Simulation summary

Within r2SCAN+rVV10, BiSnSe3 in P21/m is found to have a L* (CIELAB colour) of 69, a CIELAB a* (+ red, − green) of 0.00, a CIELAB b* of -6 and a C*ab of 6. Within r2SCAN+U, NiVAsO6 in P-31c is found to have an electron effective mass m* of 1.20 m_e. C6H10Cl4N2Pt in P21/c was studied in r2SCAN+rVV10, where its EFG tensor eigenvalue Vzz for N equals -1.44 ×10²¹ V/m², its asymmetry parameter η of the N EFG tensor equals 0.33, its absolute value of eQV_zz/h at the nitrogen nucleus equals 0.710 MHz and its max. NQR freq. (N) equals 0.591 MHz. CaPtAl6 in P4/mmm was studied in r²SCAN (remark: metallic, and in good metals electrons carry most of the heat), where its B/G equals 2.01, its longitudinal sound velocity vL equals 5.78 km/s, its vt equals 3.16 km/s, its average speed of sound equals 3.52 km/s, its Debye characteristic temperature equals 390 K and its minimum lattice contribution to the thermal conductivity equals 0.93 W/(m·K). Within r²SCAN, SrCu3Ga in Imma is found to have an absorptive part of the interband relative permittivity at 0.5 eV of 107, an absorptive part of the interband relative permittivity at 0.75 eV of 77, an absorptive part of the interband relative permittivity at 1 eV of 42, an absorptive part of the interband relative permittivity at 1.25 eV of 29, an absorptive part of the interband relative permittivity at 1.5 eV of 22 and an absorptive part of the interband relative permittivity at 2 eV of 9.6. YbRu3B2 in P6/mmm was studied in r²SCAN, where its ρλ along the worst axis equals 11.1 ×10⁻¹⁶ Ω m² and its transport spin polarization Pt equals 22 %. Fr4HgSb2 in R-3m was studied in r2SCAN + SOC, where its r2SCAN band gap with spin-orbit coupling equals 0.79 eV. CaB12 (calcium dodecaboride) in Fm-3m was studied in r²SCAN, where its Ca 3d PDOS at EF (states/eV/Ca atom) equals 0.031 and its B 2p PDOS at EF (states/eV/B atom) equals 0.011.